Calculated properties

Within HSE, InSiAsO6 (P312) (temperature: 300) is found to have a highest principal lattice thermal conductivity at 300 K from the Peierls–Boltzmann equation with the HSE06 hybrid functional of 22.17 W/mK, an average lattice thermal conductivity without isotope scattering at 300 K from the Boltzmann transport equation using HSE06 of 20.23 W/mK, a proportion of heat-carrying phonon scattering due to 4-phonon interactions at 300 K (Peierls-Boltzmann equation, HSE06 hybrid functional) of 3.2 %, a cutoff MFP giving half of the total lattice thermal conductivity at 300 K by the BTE with the HSE06 hybrid functional of 67.5 nm, a lattice thermal conductivity κa at 300 K (Boltzmann transport, HSE06 hybrid functional) of 22.17 W/mK and a κph,b (300 K, HSE06 BTE) of 22.17 W/mK.
WMo2Se2S4 (P3m1) (carriers: holes) was studied in PBEsol, with the gap widened to HSE06's, where its ion-clamped dielectric constant (Eg increased to the HSE06 value) equals 12.6 and its static dielectric constant with the band gap corrected to the HSE06 value equals 12.8.
ZnGa2SnP4 (I-4) (temperature: 300) was studied in r²SCAN, where its lattice thermal conductivity along the most conductive direction at 300 K (BTE, r2SCAN) equals 48.55 W/mK, its lattice contribution to the thermal conductivity at 300 K (directional average, single isotope per element, r2SCAN + BTE) equals 54.16 W/mK, its relative weight of four-phonon processes in the scattering of heat-conducting phonons at 300 K (r2SCAN Boltzmann transport) equals 11.6 %, its phonon mean-free-path at a normalised accumulated thermal conductivity of 0.5 at 300 K (Peierls–Boltzmann equation, r²SCAN) equals 499.9 nm, its a-axis lattice thermal conductivity at 300 K (r2SCAN, phonon BTE) equals 48.55 W/mK and its lattice thermal conductivity along the b axis at 300 K (BTE, r2SCAN) equals 48.55 W/mK.
Within r²SCAN, with HSE06's ε∞, Cu6Cr3RhMo4O24 (C2/c, no. 15) is found to have a maximum zone-center phonon frequency with LO-TO splitting of 762 cm-1 and a refractive index for light polarised along the slowest principal axis of 2.79.
BaSr2BiF4 (P4/mmm, no. 123) was studied in r²SCAN, from the optical spectrum, where its ħω_p (Drude) equals 3.45 eV.
Within r²SCAN, Pt3SnO8 (P2/m, no. 10) is found to have a cell volume per atom of 11.9 Å3/atom.
Within HSE06 with spin-orbit coupling, Bi2AsTe2SI3 (P3m1, no. 156) is found to have an overall single-axis fraction of the CBM spin texture (HSE06) of 50 %, a valley splitting at the valence band maximum (HSE06) of 0.000 meV and a HSE06 lowest direct band gap minus fundamental band gap, both including spin–orbit coupling of 0.01 eV.
Within r²SCAN+rVV10, Hg2Zn3Se3 (Pmm2, no. 25) is found to have a density ρ of 7.28 g/cc, an energy relative to competing phases of 62 meV per atom, a cohesive energy of the solid of 2.39 eV/atom and a density of states at the Fermi level of 0.06 per eV per atom.
Within phonons alone in r²SCAN, at 300 K, Sc4SiPS2 (I4/mmm, no. 139) is found to have an electron mean free path λ at 300 K (r2SCAN) of 12.4 nm.
NdNiGe2 (Cmcm) was studied in r²SCAN, where its heat of formation equals -0.79 eV/atom.
MgHgSn2P4 (I-4, no. 82) was studied in AMSET without the carriers' screening of phonons (r²SCAN's bands fitted to HSE06's, with spin-orbit coupling), where its Fröhlich scattering fraction for electrons in the impurity-free crystal at 600 K equals 95 %, its AMSET n-type PF_best/PF_worst at 600 K and the optimal doping for the best axis equals 1.3, its maximum n-type power factor along the best axis at 600 K (AMSET) equals 8.4 μW/(cm K²), its n-type electrical conductivity from AMSET at a carrier density of 10¹⁹ cm⁻³ and T = 600 K equals 428 S/cm and its μn from AMSET at 600 K and 10¹⁹ electrons/cm³ equals 267 cm² V⁻¹ s⁻¹.
Within Boltzmann equation in PET-MAD, on a structure that the potential relaxed and DFT didn't, Ba2SrC4N2 (P2_1/c, no. 14) (temperature: 300) is found to have an off-diagonal fraction κOD/κL at 300 K (phonon Boltzmann transport, MLFF) of 14.07 %, a 4ph share of the total scattering rate of heat-carrying phonons at 300 K (phonon BTE with an ML potential) of 19.0 %, a phonon mean-free-path at a normalised accumulated thermal conductivity of 0.5 at 300 K (Peierls–Boltzmann equation, ML interatomic potential) of 14.6 nm, a lattice thermal conductivity along the a axis at 300 K from the Boltzmann transport equation with a machine learning interatomic potential of 1.61 W/mK, a lattice thermal conductivity κb at 300 K from BTE calculations with an ML potential of 1.43 W/mK and a lattice thermal conductivity along [001] at 300 K obtained by solving the BTE with MLIP force constants of 1.80 W/mK.